r2SCAN predicts that the (103) BaNi2Ge2 surface (space group I4/mmm) (spin-unpolarized) has a surface energy of 0.8 J/m².